Simulation summary

PBEsol gives Al3NPAs (space group P3m1, trigonal) (under biaxial strain of -1% in the (0001) plane) an out-of-plane strain normal to (0001) of 0.769 %.

PBE+D3(BJ) gives NbWS4 (space group P-3m1) (-0.75% biaxial strain in the (0001) plane) an out-of-plane strain normal to (0001) of 0.146 %.

PBE+D3(BJ) gives TiW2NbS8 (space group P3m1, trigonal) (under biaxial strain of +2% in the (0001) plane) an out-of-plane strain normal to (0001) of -0.655 %.

rev-vdW-DF2 gives Ge2Si3C3Sn2 (space group P3m1, trigonal) (under biaxial strain of +1.5% in the (0001) plane) an out-of-plane strain normal to (0001) of -0.461 %.

PBE+D3(BJ) gives Ga6TeS2Se3 (space group P321, trigonal) (under biaxial strain of -3.6% in the (0001) plane) an out-of-plane strain normal to (0001) of 2.239 %.

r²SCAN+D3(BJ) predicts that 1T-TiSe2 (under biaxial strain of -2% in the (0001) plane) has an out-of-plane strain normal to (0001) of 1.265 %.

PBE gives Ti12BCSi4 (space group P-62m) (+1.6% biaxial strain in the (0001) plane) an out-of-plane strain normal to (0001) of -1.208 %.

PBE gives δ-MoN (space group P6_3mc, hexagonal) (under biaxial strain of +0.75% in the (0001) plane) an out-of-plane strain normal to (0001) of -0.421 %.

PBE+D3(BJ) gives Hf3Ta2S6Se4 (space group P3m1) (+2.4% biaxial strain in the (0001) plane) an out-of-plane strain normal to (0001) of -1.035 %.

PBEsol predicts that AlB2-type HfB2 (under biaxial strain of +2.4% in the (0001) plane) has an out-of-plane strain normal to (0001) of -1.338 %.

PBE gives SnSi4C5 (space group R3m) (+0.5% biaxial strain in the (0001) plane) an out-of-plane strain normal to (0001) of -0.116 %.

rev-vdW-DF2 gives CrVSe2Te2 (space group P-6m2, hexagonal) (under biaxial strain of +3% in the (0001) plane) an out-of-plane strain normal to (0001) of -2.895 %.

rev-vdW-DF2 predicts that PbSiSe3 (space group R3m, rhombohedral) (under biaxial strain of -1.6% in the (0001) plane) has an out-of-plane strain normal to (0001) of 1.647 %.

PBE gives LaFe3Sn2 (space group P6/mmm, hexagonal) (under biaxial strain of +0.8% in the (0001) plane) an out-of-plane strain normal to (0001) of -0.377 %.

PBE gives BiRuO3 (space group R3c, rhombohedral) (under biaxial strain of +1% in the (0001) plane) an out-of-plane strain normal to (0001) of -1.282 %.

PBE predicts that Y3Sc2Al2N7 (space group R3m, rhombohedral) (under biaxial strain of -1% in the (0001) plane) has an out-of-plane strain normal to (0001) of 0.433 %.

PBE gives Li6PBi (space group P-6m2, hexagonal) (under biaxial strain of -1.5% in the (0001) plane) an out-of-plane strain normal to (0001) of 0.108 %.

PBEsol predicts that ordered In0.5Al0.5N (space group P3m1, trigonal) (under biaxial strain of -1% in the (0001) plane) has an out-of-plane strain normal to (0001) of 0.570 %.

rev-vdW-DF2 predicts that Ge2Y2Te5 (space group P-3m1) (-3% biaxial strain in the (0001) plane) has an out-of-plane strain normal to (0001) of 2.055 %.

r2SCAN gives Ti8C5 (space group R-3m, rhombohedral) (under biaxial strain of +1.5% in the (0001) plane) an out-of-plane strain normal to (0001) of -0.758 %.

PBEsol predicts that ordered Mg0.5Zn0.5O (space group R-3m, rhombohedral) (under biaxial strain of -1.5% in the (0001) plane) has an out-of-plane strain normal to (0001) of 0.940 %.

PBEsol gives TiTa2NbC4 (space group R3m, rhombohedral) (under biaxial strain of -1% in the (0001) plane) an out-of-plane strain normal to (0001) of 0.676 %.

rev-vdW-DF2 predicts that HfSnS2Se2 (space group P3m1) (-1% biaxial strain in the (0001) plane) has an out-of-plane strain normal to (0001) of 0.622 %.

PBEsol predicts that ordered Ge0.75Si0.25 (space group R3m, rhombohedral) (under biaxial strain of -2.25% in the (0001) plane) has an out-of-plane strain normal to (0001) of 0.913 %.

rev-vdW-DF2 predicts that MnBi2P2I2 (space group R-3m, rhombohedral) (under biaxial strain of -0.5% in the (0001) plane) has an out-of-plane strain normal to (0001) of 0.296 %.

rev-vdW-DF2 gives WNbSe3Te (space group P3m1, trigonal) (under biaxial strain of +2% in the (0001) plane) an out-of-plane strain normal to (0001) of -0.888 %.

PBEsol predicts that SnGe2Te3 (space group P-3m1, trigonal) (under biaxial strain of -2% in the (0001) plane) has an out-of-plane strain normal to (0001) of 2.020 %.

PBE predicts that IrRh2Co9 (space group P-62m, hexagonal) (under biaxial strain of +2.25% in the (0001) plane) has an out-of-plane strain normal to (0001) of -1.382 %.

PBEsol gives CaPd5 (space group P6/mmm, hexagonal) (under biaxial strain of +1.6% in the (0001) plane) an out-of-plane strain normal to (0001) of -1.129 %.

PBE predicts that ZrCuPb (space group P63/mmc) (-1.2% biaxial strain in the (0001) plane) has an out-of-plane strain normal to (0001) of 1.119 %.

PBEsol predicts that Ga3NO3 (space group P6_3/m, hexagonal) (under biaxial strain of +0.5% in the (0001) plane) has an out-of-plane strain normal to (0001) of -0.329 %.

PBE gives Ge3C (space group P6_3mc, hexagonal) (under biaxial strain of +2.25% in the (0001) plane) an out-of-plane strain normal to (0001) of -0.792 %.